Relaxed structures from a DFT study of As on Cd's site in Mg3CdTe4 (P-43m)

They can include metastable forms and reference structures, such as a clean host or a free molecule. Learned potentials proposed many of the starting structures, and made any amorphous part.

A periodic cell (AsCd5Mg18Te24, charge +3), relaxed in DD-RSH-CAM:
48
Lattice="6.4584 -6.4584 6.4584 6.4584 -6.4584 -6.4584 6.4584 12.9167 0" pbc="T T T"
As 6.455 -6.456 -6.435
Te 7.977 -4.95 -4.934
Te 11.392 4.951 -4.936
Te 11.257 -1.692 -4.826
Te 8.115 1.693 -4.827
Mg 9.687 0.002 -3.288
Mg 9.764 -6.579 -3.181
Mg 6.347 -3.155 -3.19
Mg 13.023 3.158 -3.193
Mg 9.606 6.583 -3.182
Te 11.229 -4.804 -1.688
Te 8.124 -1.678 -1.713
Te 11.25 1.68 -1.711
Te 8.144 4.802 -1.691
Te 4.794 -4.789 -1.622
Te 14.481 -1.612 -1.61
Te 4.891 1.611 -1.609
Te 14.576 4.79 -1.623
Te 1.511 -1.509 -1.49
Te 17.859 1.509 -1.488
Mg 16.07 -3.28 -0.135
Mg 3.302 3.277 -0.131
Cd 6.457 -6.458 -0.005
Cd 12.894 -6.359 -0.006
Mg 9.702 -3.201 -0.015
Cd 6.551 -0.049 -0.005
Cd 12.824 0.048 -0.005
Mg 9.669 3.202 -0.015
Cd 6.481 6.355 -0.006
Mg 9.639 -9.623 0.145
Mg 9.731 9.627 0.144
Te 8.093 -4.819 1.597
Te 11.257 -1.62 1.637
Te 8.113 1.622 1.638
Te 11.275 4.822 1.596
Te 11.251 -8.023 1.667
Te 4.877 -1.684 1.667
Te 14.493 1.688 1.667
Te 8.119 8.025 1.665
Mg 9.728 -6.3 3.211
Mg 6.609 -3.191 3.214
Mg 12.905 -3.203 3.202
Mg 9.685 0 3.236
Mg 6.464 3.203 3.204
Mg 12.758 3.193 3.213
Mg 9.641 6.303 3.21
Te 8.071 -1.593 4.871
Te 11.302 1.591 4.871

A periodic cell (AsCd5Mg18Te24, charge +2, net moment 1 μB), relaxed in DD-RSH-CAM with forces of up to 0.10 eV/Å left:
48
Lattice="6.4584 -6.4584 6.4584 6.4584 -6.4584 -6.4584 6.4584 12.9167 0" pbc="T T T"
Te 8.017 -4.913 -4.9
Te 11.36 4.906 -4.904
Te 11.264 -1.674 -4.832
Te 8.108 1.676 -4.829
Mg 9.687 0.001 -3.273
Mg 9.73 -6.541 -3.213
Mg 6.391 -3.191 -3.218
Mg 12.989 3.189 -3.221
Mg 9.647 6.534 -3.215
Te 11.24 -4.815 -1.677
Te 8.112 -1.669 -1.693
Te 11.264 1.671 -1.695
Te 8.132 4.812 -1.68
Te 4.812 -4.809 -1.638
Te 14.51 -1.625 -1.622
Te 4.86 1.617 -1.62
Te 14.573 4.796 -1.634
Te 8.025 11.343 -1.554
Te 17.813 1.555 -1.546
Mg 16.107 -3.251 -0.082
Mg 3.266 3.246 -0.078
Cd 12.902 -6.391 -0.008
Mg 9.692 -3.216 -0.01
Cd 6.52 -0.034 -0.009
Cd 12.851 0.028 -0.012
Mg 9.676 3.213 -0.013
Cd 6.478 6.39 -0.008
Cd 12.921 6.452 -0.001
As 6.463 12.909 0
Mg 9.663 -9.656 0.088
Mg 9.721 9.644 0.082
Te 8.094 -4.827 1.62
Te 11.262 -1.627 1.635
Te 8.107 1.626 1.636
Te 11.279 4.819 1.616
Te 11.262 -8.056 1.651
Te 4.858 -1.675 1.653
Te 14.518 1.665 1.65
Te 8.12 8.05 1.651
Mg 9.71 -6.371 3.224
Mg 6.551 -3.213 3.227
Mg 12.905 -3.213 3.211
Mg 9.684 -0.001 3.237
Mg 6.459 3.211 3.209
Mg 12.821 3.202 3.221
Mg 9.665 6.36 3.224
Te 8.078 -1.615 4.856
Te 11.294 1.609 4.855

A periodic cell (AsCd5Mg18Te24, charge +1), relaxed in DD-RSH-CAM with forces of up to 0.17 eV/Å left:
48
Lattice="6.4584 -6.4584 6.4584 6.4584 -6.4584 -6.4584 6.4584 12.9167 0" pbc="T T T"
Te 11.345 4.89 -4.889
Te 8.072 -4.846 -4.843
Te 11.289 -1.639 -4.828
Te 8.121 1.669 -4.823
Mg 9.722 -6.486 -3.222
Mg 6.432 -3.192 -3.227
Mg 9.703 0.011 -3.247
Mg 12.974 3.23 -3.243
Mg 9.684 6.516 -3.24
Te 11.273 -4.811 -1.652
Te 8.11 -1.639 -1.663
Te 11.294 1.676 -1.679
Te 8.134 4.828 -1.679
Te 8.111 -8.09 -1.64
Te 4.826 -4.801 -1.644
Te 14.546 -1.628 -1.637
Te 4.838 1.642 -1.631
Mg 9.68 -9.658 0.035
Cd 6.467 -6.446 -0.006
Cd 12.932 -6.413 -0.004
Mg 3.253 -3.236 0.031
Mg 9.694 -3.216 -0.005
Mg 16.143 -3.231 -0.049
Cd 6.494 0.004 -0.01
Cd 12.896 0.02 -0.021
Mg 3.253 3.248 -0.026
Mg 9.694 3.232 -0.017
Cd 6.481 6.428 -0.023
Te 11.279 -8.063 1.634
Te 8.099 -4.816 1.631
Te 4.848 -1.644 1.639
Te 11.281 -1.622 1.628
Te 8.113 1.646 1.631
Te 14.541 1.662 1.632
Te 11.286 4.832 1.62
Te 8.113 8.083 1.625
Mg 9.704 -6.41 3.224
Mg 6.506 -3.213 3.227
Mg 12.918 -3.213 3.215
Mg 9.687 0 3.224
Mg 6.465 3.227 3.217
Mg 12.867 3.218 3.215
Mg 9.675 6.418 3.213
Te 4.846 -4.846 4.846
Te 8.095 -1.625 4.837
Te 11.29 1.624 4.828
Te 14.522 4.85 4.845
As 6.474 -6.437 6.441

A periodic cell (AsCd5Mg18Te24, net moment 1 μB), relaxed in DD-RSH-CAM:
48
Lattice="6.4584 -6.4584 6.4584 6.4584 -6.4584 -6.4584 6.4584 12.9167 0" pbc="T T T"
Te 7.989 -4.919 -4.912
Te 11.275 -1.637 -4.793
Te 8.079 1.635 -4.799
Te 11.243 4.784 -4.719
Mg 9.646 -6.379 -3.269
Mg 6.53 -3.264 -3.264
Mg 12.934 -3.217 -3.215
Mg 9.694 0.017 -3.212
Mg 12.975 3.23 -3.172
Mg 6.481 3.254 -3.199
Mg 9.693 6.522 -3.173
Te 1.703 -1.65 -1.675
Te 8.134 -8.062 -1.615
Te 4.849 -4.774 -1.609
Te 11.28 -4.804 -1.638
Te 8.108 -1.634 -1.633
Te 14.584 -1.629 -1.622
Te 11.298 1.648 -1.616
Te 4.84 1.687 -1.593
Te 8.119 4.847 -1.608
Mg 9.701 -9.643 0.048
Cd 6.477 -6.436 0.009
Cd 12.904 -6.449 -0.004
Mg 9.713 -3.203 0.008
Mg 16.14 -3.232 0.039
Cd 6.478 0.01 -0.003
Cd 12.928 -0.009 0.006
Mg 9.71 3.244 0.023
Cd 6.443 6.45 0.022
Mg 3.271 -3.209 0.063
Mg 3.182 3.191 0.086
Te 8.12 -4.797 1.647
Te 14.568 1.642 1.637
Te 8.095 8.105 1.639
Te 11.306 -8.079 1.675
Te 4.844 -1.593 1.673
Te 11.296 -1.62 1.664
Te 8.115 1.649 1.651
Te 11.306 4.843 1.652
Mg 9.749 -6.386 3.238
Mg 6.535 -3.156 3.229
Mg 12.928 3.23 3.229
Mg 9.692 6.468 3.226
Mg 9.713 0.03 3.254
Te 4.806 -4.739 4.765
Te 8.142 -1.607 4.862
Te 11.3 1.668 4.852
As 12.554 6.107 6.1

A periodic cell (AsCd5Mg18Te24, charge -1), relaxed in DD-RSH-CAM:
48
Lattice="6.4584 -6.4584 6.4584 6.4584 -6.4584 -6.4584 6.4584 12.9167 0" pbc="T T T"
Te 7.992 -4.908 -4.902
Te 8.141 1.688 -4.861
Te 11.276 -1.631 -4.8
Te 11.251 4.761 -4.668
Mg 9.631 -6.338 -3.278
Mg 6.579 -3.258 -3.273
Mg 12.903 -3.223 -3.212
Mg 9.698 0.049 -3.239
Mg 6.507 3.241 -3.234
Mg 13.022 3.216 -3.19
Mg 9.71 6.546 -3.197
Te 11.232 -11.146 -1.68
Te 1.718 -1.67 -1.656
Te 8.16 -8.061 -1.61
Te 11.283 -4.813 -1.615
Te 4.856 -4.743 -1.611
Te 8.121 -1.594 -1.63
Te 14.524 -1.635 -1.616
Te 11.316 1.648 -1.625
Te 4.842 1.71 -1.607
Te 8.122 4.855 -1.633
Mg 16.271 -3.117 -0.053
Cd 6.482 -6.428 -0.032
Cd 12.933 -6.439 0.032
Mg 9.703 -3.199 0.001
Cd 6.455 0.023 -0.004
Cd 12.938 0.027 0.044
Mg 9.701 3.238 -0.014
Mg 9.702 -9.643 0.09
Mg 3.251 -3.219 0.091
Mg 3.165 3.177 0.121
Cd 6.495 6.456 0.051
Te 8.109 -4.794 1.648
Te 11.304 4.833 1.591
Te 11.317 -8.054 1.703
Te 4.842 -1.579 1.678
Te 11.289 -1.627 1.66
Te 8.111 1.657 1.651
Te 14.526 1.688 1.687
Te 8.164 8.034 1.695
Mg 6.505 -3.169 3.243
Mg 9.721 -6.393 3.268
Mg 9.692 0.004 3.254
Mg 12.854 3.327 3.327
Mg 9.821 6.373 3.357
Te 11.307 1.6 4.845
Te 8.129 -1.62 4.868
As 12.258 5.83 5.836

A periodic cell (AsCd5Mg18Te24, charge -2, net moment 1 μB), relaxed in DD-RSH-CAM:
48
Lattice="6.4584 -6.4584 6.4584 6.4584 -6.4584 -6.4584 6.4584 12.9167 0" pbc="T T T"
Te 7.968 -4.926 -4.991
Te 11.228 -1.605 -4.895
Te 11.085 4.019 -4.055
Mg 9.969 6.531 -3.517
Mg 9.626 -6.372 -3.383
Mg 6.599 -3.262 -3.323
Mg 9.703 0.121 -3.315
Mg 6.536 3.22 -3.219
Mg 13.307 2.938 -2.946
Te 4.89 -4.781 -1.696
Te 11.264 -4.815 -1.705
Te 8.145 -1.573 -1.695
Te 14.503 -1.623 -1.745
Te 4.815 1.67 -1.67
Te 8.146 4.939 -1.731
Te 8.248 -8.046 -1.582
Te 11.343 1.497 -1.506
Mg 3.196 -3.148 -0.16
Mg 9.698 -3.207 -0.05
Mg 16.358 -2.942 -0.098
Cd 6.45 0.018 -0.055
Mg 9.712 3.299 -0.106
Cd 6.458 6.461 -0.056
Mg 9.819 -9.735 -0.013
Cd 6.47 -6.447 -0.038
Cd 12.894 -6.438 -0.008
Mg 3.131 3.175 0.013
Cd 12.99 -0.123 0.123
As 17.566 -0.569 0.52
Te 14.574 -4.729 1.494
Te 8.213 8.038 1.544
Te 8.131 -4.808 1.606
Te 4.82 -1.618 1.566
Te 8.103 1.694 1.565
Te 14.552 1.688 1.625
Te 11.319 4.805 1.599
Te 11.311 -8.078 1.669
Te 11.256 -1.683 1.702
Mg 6.405 3.256 3.147
Mg 6.443 -3.215 3.179
Mg 9.678 0.073 3.218
Mg 9.785 6.477 3.223
Mg 9.627 -6.521 3.287
Mg 13.021 3.325 3.275
Te 4.883 -4.806 4.766
Te 8.088 -1.601 4.777
Te 11.305 1.696 4.78
Te 7.975 -7.949 4.929

A periodic cell (AsCd5Mg18Te24, charge -3), relaxed in DD-RSH-CAM with forces of up to 0.12 eV/Å left:
48
Lattice="6.4584 -6.4584 6.4584 6.4584 -6.4584 -6.4584 6.4584 12.9167 0" pbc="T T T"
Te 8.005 -4.891 -5.001
Te 11.212 -1.546 -4.919
Te 11.076 3.848 -3.875
Mg 9.941 6.462 -3.698
Mg 9.614 -6.392 -3.399
Mg 6.601 -3.274 -3.319
Mg 9.741 0.216 -3.312
Mg 6.527 3.218 -3.194
Mg 13.337 2.887 -2.905
Te 4.863 -4.828 -1.766
Te 14.451 -1.627 -1.802
Te 11.245 -4.808 -1.723
Te 8.155 -1.55 -1.723
Te 4.807 1.66 -1.664
Te 8.128 4.957 -1.749
Te 8.286 -8.059 -1.563
Te 11.37 1.419 -1.398
Mg 3.224 -3.165 -0.209
Mg 9.734 3.315 -0.166
Cd 6.453 -6.455 -0.086
Mg 9.69 -3.185 -0.059
Cd 6.463 0.011 -0.054
Cd 6.458 6.516 -0.089
Mg 9.821 -9.782 0.01
Cd 12.907 -6.416 -0.034
Mg 16.305 -2.795 -0.014
Mg 3.138 3.217 0
Cd 13.086 -0.163 0.195
As 17.684 -0.741 0.659
Te 14.548 -4.704 1.493
Te 8.098 1.72 1.544
Te 8.248 8.046 1.523
Te 11.344 -8.082 1.637
Te 8.115 -4.804 1.581
Te 4.827 -1.635 1.557
Te 11.296 4.829 1.582
Te 11.251 -1.692 1.722
Te 14.496 1.767 1.678
Mg 6.36 3.273 3.103
Mg 9.652 -6.525 3.232
Mg 6.4 -3.262 3.204
Mg 9.687 0.111 3.209
Mg 9.772 6.482 3.235
Mg 12.957 3.38 3.323
Te 8.077 -1.594 4.737
Te 4.892 -4.869 4.817
Te 11.234 1.755 4.823
Te 8.032 -7.927 4.9

A periodic cell (AsCd5Mg18Te24, net moment 1 μB), relaxed in r2SCAN+rVV10:
48
Lattice="6.4584 -6.4584 6.4584 6.4584 -6.4584 -6.4584 6.4584 12.9167 0" pbc="T T T"
Te 11.408 4.939 -4.937
Te 11.304 -1.633 -4.803
Te 8.099 1.639 -4.794
Te 8.143 -4.773 -4.7
Mg 12.837 3.267 -3.268
Mg 9.733 6.371 -3.272
Mg 9.688 -6.528 -3.165
Mg 12.892 -3.254 -3.195
Mg 6.395 -3.222 -3.166
Mg 9.684 -0.017 -3.216
Mg 6.442 3.217 -3.214
Te 17.652 1.661 -1.688
Te 11.257 -4.848 -1.601
Te 14.535 -1.689 -1.583
Te 8.079 -1.643 -1.615
Te 4.792 1.63 -1.62
Te 11.268 1.633 -1.632
Te 8.096 4.804 -1.636
Te 14.516 4.77 -1.609
Te 11.242 8.052 -1.617
Cd 12.934 -6.449 0.024
Mg 9.664 -3.243 0.024
Cd 6.447 0.012 0.004
Cd 12.895 -0.008 -0.002
Mg 3.236 3.232 0.039
Mg 9.661 3.2 0.009
Cd 12.898 6.433 0.009
Cd 6.477 6.45 -0.004
Mg 9.681 9.639 0.048
Mg 16.196 -3.19 0.093
Mg 16.099 3.214 0.067
Te 11.278 -8.097 1.639
Te 8.067 -4.846 1.646
Te 4.814 -1.641 1.635
Te 11.265 -1.647 1.65
Te 11.254 4.8 1.642
Te 8.074 1.621 1.665
Te 14.532 1.587 1.674
Te 8.065 8.083 1.674
Mg 9.677 -6.465 3.231
Mg 6.451 -3.233 3.233
Mg 12.83 3.145 3.222
Mg 9.617 6.382 3.233
Mg 9.662 -0.031 3.252
Te 14.574 4.713 4.75
Te 8.075 -1.664 4.856
Te 11.23 1.603 4.87
As 6.819 -6.112 6.104
